Task: estimate the RPBE//rev-vdW-DF2 result for the H-transfer step from adsorbed HN(CH₃)₂ to the Rh(111) surface, HN(CH₃)₂* → N(CH₃)₂* + H*.
Answer: activation energy (E_a) relative to the adsorbed reactant state 1.30 eV and E_TS relative to the gas-phase reactant 0.88 eV